First-principles data

| Compound | Symmetry | Case | Functional | γ_surf [J/m2] |
|---|---|---|---|---|
| TaNbCrRu | P4mm | (110) surface, 10.9 Å film | MACE-MPA-0 (machine-learned potential) | 2.19 |